Calculated properties

compound	theory	remark	point-defect segregation energy from bulk RhAl (negative if exothermic) [eV]
substitutional W–V_Rh pair diffusion along the Σ3 (111)[1-10] symmetric tilt grain boundary in CsCl-type RhAl	r2SCAN meta-GGA	not checked against measurements	-0.86